First-principles data

When Sb-substituted CdTe (F-43m, 6.25% Sb occupancy on the Te site, 9.0×10²⁰ cm⁻³) (periodic array of neutral dopants, at the undoped r2SCAN+rVV10 lattice, no spin-orbit coupling) is calculated with LAK on r²SCAN geometries (remark: not checked against measurements), the number of free holes per dopant is 1.
When a surface Rh atom (bonded to 9 Rh, and to 2 C of the adsorbate; 0.2 Å above the adsorbate-free surface's top heavy atom; one of 2 alike) beside reacted RuCp2 (split into C5H5Ru (on Rh) and C5H5 (on Rh)) on bare Rh(111) (coverage 1.01 per nm²) is calculated with r²SCAN+rVV10 (remark: other products may be lower), the shortest bond length Rh-Rh is 2.61 Å, the longest bond length Rh-Rh is 2.79 Å, the shortest bond length Rh-C (to the adsorbate) is 2.17 Å and the longest bond length Rh-C (to the adsorbate) is 2.19 Å.
We ran HSE06 on B on N's site in BN in F-43m (charge -1, spin 1/2, about C3v symmetry, nucleus: N with 4 B at 1.54 to 1.59 Å, 2.51 Å from the atom with the most spin, mean of 3 alike) and found that its net p spin on the atom (in its PAW sphere) is 0.025 electrons.
We ran HSE06 on interstitial O atom in the vicinity of the a-HfO$_2$/a-In$_2$O$_3$ interface (3.4 Å into the amorphous HfO2 from interface 2, bonded to 3 Hf + 1 O at charge 0, bonded to 3 Hf at charge -2) (remark: one site in one model; one charge is only metastable; its depth differs with its charge; this method missed its lab check) and found that its transition level above valence band of amorphous In2O3 (0/-2) is 2.30 eV, its transition level below conduction band of amorphous In2O3 (0/-2) is -0.26 eV, its transition level above valence band of amorphous HfO2 (0/-2) is 2.32 eV and its transition level below conduction band of amorphous HfO2 (0/-2) is 3.23 eV.
We ran HSE06 on arsenic on the nitrogen site neighboring manganese on the gallium site in wurtzite gallium(III) nitride (charge +2, spin 1, about C3v symmetry, nucleus: N with 1 Mn at 1.81 Å and 3 Ga at 2.01 to 2.03 Å, 1.81 Å from the atom with the most spin, mean of 3 alike) and found that its principal ¹⁴N hyperfine value (smallest in size) is 0.57 MHz, its principal ¹⁴N hyperfine value (middle in size) is -4.30 MHz, its principal ¹⁴N hyperfine value (largest in size) is -9.97 MHz and its core-polarization part of the isotropic ¹⁴N hyperfine coupling is 3.00 MHz.
We ran RPBE on r²SCAN+rVV10 geometries on a shorted capacitor of monoclinic (P21/c) Hf0.5Zr0.5O2 (001) between RuAl(110) electrodes (8 cation planes thick, ordered alloy, clamped to the polar phase's lattice, twofold axis a along the polar phase's long axis, CsCl-type RuAl strained to fit the film, abrupt single-domain model) (remark: the same calculation in HSE06 missed its lab check) and found that its electron barrier (mean of both interfaces) is 1.14 eV and its hole barrier (mean of both interfaces) is 2.80 eV.
We ran r2SCAN on an NbOI2-type monolayer of TaOClBr (Cl and Br on alternate bridges, with the metals paired across Cl) (in a form with no polar shift, on the polar form's lattice) (remark: not checked against measurements; it has no polar well) and found that its energy relative to the polar form is 0.0 meV per 8-atom cell.
We ran HSE06 on vanadium on the hafnium site in zircon-type hafnium orthosilicate (charge 0, spin 1/2, about D2d symmetry, nucleus: O with 1 Si at 1.63 Å, 1 V at 2.05 Å and 1 Hf at 2.27 Å, 2.05 Å from the atom with the most spin, mean of 4 alike) (remark: the sign means little, as η is near 1) and found that its quadrupole coupling eQVzz/h of ¹⁷O is -4.27 MHz and its field-gradient asymmetry η is 0.91.
When scandium on the hafnium site neighboring scandium on the hafnium site in ordered Hf$_{0.5}$Zr$_{0.5}$O$_2$ in #7 (polar orthorhombic phase, Hf and Zr in alternate (001) planes, charge 0, atom: Sc with 7 O at 2.10 to 2.37 Å, part of the defect) is calculated with HSE06 ΔSCF on r²SCAN geometries (remark: such values missed their lab check, which had only other elements), the core-level Sc 2p binding-energy shift (relative to Sc on Hf's site at charge -1) is 0.23 eV.
We ran PBEsol on the band of the O-H stretch of hydrogen-bonded OH bonded to Ga and In (one mode per cell) at the reacting site after the step O-SiH2(NEt2)* + H2O → O-SiH2(OH)* + HNEt2 (earlier: SiH2(NEt2)2 binds at O-H and loses NEt2 as HNEt2) on amorphous InGaZnO4 with 6.9 OH per nm² (1.2 nm² cell) (remark: one small patch, and a learned potential made the glass; the product may have lower forms) and found that its mean length of the stretching bonds is 1.013 Å.
When an N dangling bond backed by two Si and one Ga, with the N replaced by O, near the Si$_3$N$_4$/polar GaN interfaces (1.4 Å into the amorphous Si3N4 from interface 1, the Ga face, (0001), of GaN against Si3N4) is calculated with HISS (remark: one site in one model; shallow levels aren't counted; the defect moves or rebonds away from this site; the carrier is trapped on other atoms nearby), the stable charge with the Fermi level at the VBM of GaN is 1 e and the stable charge with the Fermi level at the CBM of GaN is 0.00 e.
When a C atom (in C5H5Zr; bonded to H, 2 C and Zr; one of 5 alike) of the adsorbed product of the step O-H* + (O)2Zr(C5H5)(NMe2)* → (O)3Zr(C5H5)* + HNMe2 (earlier: ZrCp(NMe2)3 binds at O-H and loses NMe2 as HNMe2, then the grafted group loses NMe2 as HNMe2 to another O-H) on am-SiO$_2$ with a surface OH concentration of 4.1 per nm² (coverage 0.69 per nm²) is calculated with HSE06 ΔSCF on r²SCAN+rVV10 geometries (remark: its lab check passed, but had no case like this; one small patch, and a learned potential made the glass; the surface is metastable, as it has a lower form; the product may have lower forms), the core-level C 1s binding energy (from the vacuum level of the adsorbate-free surface, calibrated to one measured line) is 290.68 eV.